DFT results

Compound & Case & Functional & Remark & Ti 2p3/2 core-level binding energy relative to E_F (calibrated against one experimental peak) [eV] \\
\hline
pristine C54 TiSi2(001) & surface Ti atom (bonded to 7 Si, and to Cl of the adsorbate; 0.1 Å above the adsorbate-free surface's top heavy atom) beside reacted HCl (split into Cl (on Ti) and H (on Si and Ti)), coverage 0.64 per nm² & PBEsol ΔSCF on r2SCAN+rVV10 geometries & its lab check passed, but had no case like this; the thin slab distorts; the surface is metastable, as it has a lower form; includes a rearrangement of the slab; its calibration, in a metal, may not carry over; other products may be lower & 453.99 \\
TiN(111) covered by 2/3 ML O + 1/3 ML OH, both on the N sites that continue the bulk lattice & Ti atom (bonded to 4 Cl, and to O of the surface) of intact adsorbed TiCl4, coverage 1.08 per nm² & r2SCAN ΔSCF on r2SCAN+rVV10 geometries & its lab check passed, but had no case like this; an idealized termination; its calibration, in a metal, may not carry over; less sure for a transition metal in a compound & 456.17 \\